DD-PBE0 on HSE06 geometries run on bixbyite diindium trioxide in Ia-3, #206, Mg_In–Hf_In complex, charge +1, spin 1/2, on the In site with 6 O at a mean 2.18 Å and the In site with 6 O at a mean 2.19 Å, about C1 symmetry, nucleus: O with 4 In at 2.13 to 2.32 Å, 2.66 Å from the atom with the most spin finished: ¹⁷O Fermi contact term = -15.9 MHz, A_dip(¹⁷O) (A∥ = A_iso + 2A_dip) = -20.9 MHz, electric quadrupole interaction constant eQV_zz/h of O-17 = -1.83 MHz, spin density integrated over the atom's Voronoi cell = 0.120 electrons
r²SCAN+rVV10 run on self-supporting (101)-cut sheet of orthorhombic HfO2 (polar space group Pmn2_1, No. 31) made up of 6 layers of cations, (hkl) referred to 3.4 × 5.1 × 3.8 Å, 2 H2O adsorbed on either face per 26 Å² cell, faces denoted by the polarization sense as cut (remark: not checked against measurements; the film left that phase as it relaxed, and what it became depends on the search; sensitive to the arrangement of H; the k-mesh can miss a band edge) finished: IP of the P+ surface = 7.10 eV, ionisation potential at the negatively polarised face = 7.01 eV, electron affinity (positive polarization face) = 2.19 eV, depth of the conduction band minimum below the vacuum level of the negative polar face = 2.09 eV, computed Eg (counting any surface states) = 4.91 eV
PBEsol on HSE06 geometries run on rutile tin(IV) oxide in P42/mnm, #136, Zn_Sn–Zn_Sn complex, charge -3, spin 1/2, about Cs symmetry, nucleus: Zn with 6 O at 2.05 to 2.21 Å, part of the defect, 2.21 Å from the atom with the most spin (remark: a mean over unlike nuclei or directions; another electronic state than HSE06's) finished: eQV_zz/h (⁶⁷Zn) = 13.2 MHz, spin density integrated over the atom's Voronoi cell = 0.039 electrons
r²SCAN ΔSCF on r²SCAN+rVV10 geometries run on low-cristobalite SiO2 (101) facet terminated by single silanols at 4.9/nm², C atom (bonded to 2 H and 2 C; one of 3 alike) of intact adsorbed Y(EtCp)3, coverage = 0.61/nm2 (remark: not checked against measurements) finished: core-level C 1s binding-energy shift (relative to C bonded to 2 H and 2 C in gaseous Y(EtCp)3) = -0.46 eV, initial-state part of the C 1s shift (relative to C bonded to 2 H and 2 C in gaseous Y(EtCp)3) = 0.05 eV, final-state (screening) part of the C 1s shift (relative to C bonded to 2 H and 2 C in gaseous Y(EtCp)3) = -0.51 eV
PBEsol run on lone Au adatom on biaxially stretched single-layer WSe2 (1.5% tensile strain) (remark: the same calculation in r2SCAN+rVV10 missed its lab check on metal adatoms) finished: adatom binding energy relative to the free atom (negative = bound) = -1.025 eV
r2SCAN run on amorphous In-Zn oxide (In:Zn = 1:3), O atom (neighbours Zn at 1.94 Å (which has 4 O), Zn at 1.98 Å (4 O), In at 2.14 Å (5 O), In at 2.49 Å (6 O); 2.4 Å from the defect) at interstitial H (charge -1; as H on metal; nearest metals Zn at 1.7 Å, In at 1.9 Å, Zn at 2.2 Å, In at 2.5 Å and Zn at 2.9 Å) (remark: such values missed their lab check; a learned potential made the glass; usually not the lowest form at this charge) finished: NQCC C_Q for ¹⁷O = -1.74 MHz, electric field gradient asymmetry parameter = 0.73
LDA run on polar orthorhombic (Pca21) Hf0.5Zr0.5O2 with Tb on 6.25% of the cation sites and compensating vacancies on 1.56% of the O sites, stress-free, one quasi-random Hf15Zr15Tb2O63 cell (remark: not checked against measurements) finished: mean optical dielectric constant = 5.26
optB88-vdW//rev-vdW-DF2 run on reaction Ni(CH2CHCH2)(Cp)* + O* → Ni(Cp)* + CH2CHCH2O* on Ni(111) (remark: this method puts whole depositions too far uphill) finished: ΔE of reaction with adsorbates at infinite separation = -0.91 eV
r2SCAN run on Rh atom dissolved interstitially in amorphous MgAl2O4, q = +3, ensemble mean over amorphous models, lowest-energy site in each (remark: this method missed its lab check; a learned potential made the glass) finished: nearest-neighbor distance of Rh = 1.98 Å
r²SCAN + one-dimensional multiphonon theory with HSE06 coupling run on β-Si3N4 in P63/m, O on N's site next to a vacancy of N, on the N site with 3 Si neighbours at a mean 1.73 Å and the N site with 3 Si neighbours at a mean 1.74 Å, net spin 1 μB at charge -1 and 0 μB at charge -2 (remark: depends on where the coupling is taken; such values missed their lab check badly, and real capture can be far faster) finished: direct MPE electron capture cross section at room temperature (initial charge -1) = 7.2e-19 cm²
PBEsol run on Si(110) covered with hydrogen except at the reacting site, band of the bend of SiH bonded to Ge and two Si (2 modes per cell) beside the reacting site before the step PH3(g) → PH2* + H* (at two bonded surface atoms (bare Ge and bare Ge)), 1.3 nm² supercell (remark: not checked against measurements; rough, from few k-points) finished: IR intensity per cell summed over both in-plane directions = 450 km/mol
RPBE on rescaled r²SCAN geometries run on Ni2Al3 in P-3m1, #164, free-standing [0001] NW (diameter 0.42 nm), wire stoichiometry Al3Ni2, 5 atoms in the 1D unit cell, temperature 300 K, axial current flow (remark: not checked against measurements; run without spin, though it may be magnetic) finished: ballistic conductance at E − EF = -0.2 eV = 1.91 G₀, ballistic conductance at E − EF = -0.1 eV = 2.01 G₀, ballistic conductance at E − EF = +0.1 eV = 2.96 G₀, ballistic conductance at E − EF = +0.2 eV = 2.81 G₀
rev-vdW-DF2 run on C diffusion along the coherent interface of Cu(111) with two sheets of h-BN, 1:1 coincidence cell, rotation angle 0°, BN strained by 0.7% and 0.7% (remark: the same calculation in r2SCAN missed its lab check; an idealized interface) finished: ΔE for moving the solute from its most stable bulk Cu site to the segregation site (negative = downhill) = -0.21 eV
rev-vdW-DF2 run on HI on Ni/Si-terminated NiSi(111) with 13.0 preadsorbed O atoms/nm², 1.16 nm² surface supercell (remark: the surface itself rearranges; the layer rearranges into a lower form than its reference; the layer has a lower arrangement that the search missed; may include a further rebuilding of the surface) finished: smallest bond length between I of the adsorbate and Si of the surface = 3.10 Å, I–H bond distance in the adsorbate = 1.64 Å
HSE06 on r²SCAN geometries run on amorphous 5:1:6 indium-gallium-zinc oxide, Zn atom (bonded to 5 O at 1.92 to 2.40 Å), defect-free, melt-quenched sample 7 (remark: such values missed their lab check; a learned potential made the glass; the sign means little, as η is near 1) finished: electric quadrupole interaction constant C_Q(⁶⁷Zn) = 11.6 MHz
HSE06 run on Nb on Hf's site in a stack of monoclinic HfO2(010) between TiN(001) electrodes with 7.5 more O per nm², 3.0 Å from the electrode's outer plane at interface 1, at a site bonded to 7 O, 9.4×10¹³ per cm² (remark: one site in one model; a hybrid's energy for a metal is a doubtful reference; not checked against measurements) finished: formation energy at the electrode's Fermi level (against bcc Nb and hcp Hf) = 2.31 eV
PBE0-D3(BJ)/SMD//B3LYP-D4 run on edge-site Si(OH)2-Si bond of a Si10 cluster model of H-terminated Si(100), oxidized in water by a H2O2 + HF mixture, microsolvated by 3 additional waters, 1 M etchant with its components preassociated, oxidation via a stepwise route (remark: this method missed its lab check) finished: free energy of activation ΔG_act (25 °C, max. rise from reactants or any prior minimum) = 71.7 kJ mol⁻¹, log10 of the reaction rate per bond in 1/s from the Eyring equation at 25 °C with the preassociated etchant complex at 1 M = 0.2
DD-PBE0 on HSE06 geometries run on cubic Y2O3 in Ia-3, Mn on Y's site, charge -1, spin 5/2, on the Y site with 6 O at a mean 2.28 Å, about S6 symmetry, nucleus: O with 3 Y at 2.22 to 2.29 Å and 1 Mn at 2.30 Å, 2.3 Å from the atom with the most spin, mean of 6 alike finished: ¹⁷O Fermi contact term = -5.51 MHz, A_dip(¹⁷O) (A∥ = A_iso + 2A_dip) = -0.85 MHz, electric quadrupole interaction constant eQV_zz/h of O-17 = -1.63 MHz, spin density integrated over the atom's Voronoi cell = 0.041 electrons
DD-r²SCAN run on 4H-carborundum, Y_Si defect, at a cubic (k) Si lattice site, total spin moment 0 μB in the +1 charge state and 1 μB in the 0 charge state (remark: the spin is unsure; may be a broken-symmetry spin state) finished: mass-weighted lattice relaxation ΔQ between the +1 and 0 charge states = 1.58 amu^½ Å, largest atomic displacement between the +1 and 0 charge states = 0.15 Å
HSE06 on r²SCAN geometries run on P-4m2 InAlP2 doped with 1.4×10^21 cm^-3 O on P sites (6.25% substitution), neutral dopants arranged periodically in an ordered alloy, fixed undoped r2SCAN cell, without spin-orbit interaction (remark: not checked against measurements) finished: doping-induced valence band edge shift (aligned at the host cores) = -0.110 eV, retained spectral weight at the valence band maximum (VBM) = 80 %, O contribution to the valence band maximum = 1.2 %, energy of the minority-spin valence band edge relative to the majority-spin edge = 0.024 eV, host-core-aligned shift of the conduction band minimum (CBM) with doping = 0.139 eV, conduction-band-edge spectral weight after doping = 75 %
r²SCAN on r²SCAN+rVV10 geometries run on TiN(111), with a full layer of NH in the places of the next N, C atom (in C4H10AlO; bonded to 3 H and C; one of 2 alike) of the adsorbed product of the step N-H* + AlMe2(OiPr) → N-AlMe(OiPr)* + CH4, coverage 1.08 per nm² (remark: an idealized termination; the product may have lower forms; the hole is probably overscreened in this small cell) finished: Bader charge on core-ionised C, counting the hole's positive charge = -1.15 e, extra electrons in the adsorbate's Bader volumes with the core hole relative to the ground state (overestimate of charge transfer) = 0.52
RPBE//r²SCAN+rVV10 run on Ge(100)-(2×1), with one OH and one H on each dimer, and every OH on the same side of the row, reaction O-H* + SiCl4 → O-SiCl3* + HCl (first ligand exchange), 1.28 nm² cell (remark: r2SCAN+rVV10 missed its lab check on barriers) finished: ΔE‡ (largest minimum-to-saddle-point energy rise) = 0.27 eV, energy of the transition state above the separated reactants = 1.11 eV, activation energy of the reverse step, largest rise from a minimum to a saddle = 0.78 eV, max(Ej − Ei) over all states i and later states j of the reaction path, including the desorbed state = 1.11 eV
r²SCAN+rVV10 run on Cd-substituted perovskite SrHfO3 (1 Cd on Sr sites per 8 formula units), P-4m2, stress-free, axes apc ≤ bpc ≤ cpc (remark: not checked against measurements) finished: lattice parameter a = 4.054 Å, b lattice parameter = 4.054 Å, c-axis lattice constant = 4.077 Å, cell volume divided by the number of formula units = 67.00 Å^3, average bond angle at the anions bridging octahedra = 156.0 °
HSE06 on r²SCAN geometries run on amorphous In-Zn oxide (In:Zn = 5:1), O atom (of those within 4 Å) whose 1s level changes most at interstitial H (charge -1) (remark: such values missed their lab check; a learned potential made the glass; some sites aren't minima in HSE06; some sites include a lasting rearrangement of the glass; most sites probably have a lower form) finished: average of abs(C_Q) for oxygen-17 over the 7 sites where it is bound to 4 In = 2.97 MHz
PBEsol ΔSCF on r²SCAN+rVV10 geometries run on clean MgO(100) slab, N atom (bonded to 2 C and Si, and to Mg of the surface; one of 2 alike) of intact adsorbed SiMe2(NMe2)2, coverage = 0.71/nm2 (remark: its lab check passed, but had no case like this) finished: N 1s core ionization energy (relative to the vacuum level of the surface with no adsorbate, calibrated using one experimental peak) = 404.07 eV
LAK on r²SCAN geometries run on amorphous In-Zn mixed oxide with a molar In-to-Zn ratio of 2:1, Zn atom (bonded to 4 O; 2.41 Å from the defect) at interstitial H (charge -1; as a hydroxyl; nearest metals Zn at 2.4 Å, In at 2.5 Å, Zn at 2.6 Å, In at 2.8 Å and In at 3.1 Å) (remark: such values missed their lab check; a learned potential made the glass; metals trap two of the electrons, and in HSE06 such forms are almost never as stable as charge +1; includes a lasting rearrangement of the glass) finished: electric quadrupole interaction constant C_Q(⁶⁷Zn) = 10.8 MHz
r²SCAN ΔSCF on HSE06 geometries run on SiO2/4H-SiC stack with (0001) and (000-1) interfaces (model 3), Si atom (bonded to 2 O at 1.64 to 1.67 Å, 1 C at 1.94 Å and 1 Si at 2.50 Å; 1.4 Å from the defect's centre; 1.3 Å into the amorphous SiO2 from the interface at the C face (000-1) of 4H-SiC) at an O vacancy (charge 0; 1.7 Å into the amorphous SiO2 from the interface at the C face (000-1) of 4H-SiC) in a stack (remark: atoms' shifts narrowly missed their lab check; one small model of the interface; the frozen core made Si's shifts 12% too large in test molecules) finished: Si 2p binding energy shift with respect to the same atom without the defect = -0.74 eV
r2SCAN run on Aurivillius-phase strontium bismuth tantalum oxide in Cmc21, #36, F_i defect finished: Bader charge on F for defect charge state q = -1 = -0.79 e
rev-vdW-DF2 run on reaction SiHCl3* → SiHCl2* + Cl* on Si-terminated tetragonal MoSi2(112) precovered with 8.1 CO per nm², 1.24 nm² surface supercell (remark: this method missed its lab check on clean surfaces' barriers; the layer has a lower arrangement that the search missed; the barrier may be too high, as the path starts above the reactants' lowest state; the surface itself rearranges; counts from the reactant's rearranged layer; the top may be too high, as its layer is in a higher form than the reactant's; may include a further rebuilding of the surface; a lower path, on which other bonds change too, may exist; it binds differently on the clean surface) finished: change in apparent activation energy relative to the clean surface, both measured from the gas phase = 1.04 eV
PBE0-D3(BJ)/SMD//B3LYP-D4 run on the aqueous oxidation of the Si-Ge bond of SiH2-Ge on an edge of a ten-atom cage cut from silicon and capped with H, as on a (100) face, with Si elsewhere (a cluster model of SiGe) by peracetic acid, 3 further explicit waters, etchant at 1 mol/L, one-step oxidation (remark: this method missed its lab check; a structure keeps a stray imaginary mode) finished: Gibbs energy of the transition state relative to the separated reactants (Ge-O forms, Si-O forms, Si-Ge breaks, O-O breaks and H transfer, 25 °C) = 102.0 kJ/mol
r2SCAN run on amorphous 1:2:1 indium-gallium-zinc oxide, Zn atom (bonded to 4 O; 2.59 Å from the defect) at interstitial H (charge -1; as a hydroxyl; nearest metals Ga at 2.4 Å, Zn at 2.6 Å, In at 3.0 Å, Ga at 3.1 Å and Ga at 3.5 Å) (remark: such values missed their lab check; a learned potential made the glass; it may ionize in a larger cell; metals trap two of the electrons, and in HSE06 such forms are almost never as stable as charge +1) finished: electric quadrupole interaction constant C_Q(⁶⁷Zn) = -27.1 MHz, electric field gradient asymmetry parameter = 0.51
r2SCAN run on interstitial H near the interface of HfO2 on Ge(001), 0.2 Å into the amorphous HfO2 from interface 1, the upper (001) face of Ge against HfO2, bonded to 1 O at charge +1, bonded to 1 O at charge -1 (remark: one site in one model; a metastable level in HSE06; includes a wider rearrangement of the stack; the H stays a proton, with its electrons on the stack's own atoms; the same calculation in HSE06 missed its lab check) finished: thermodynamic transition level ε(0/-1) relative to the Ge valence band maximum = 0.25 eV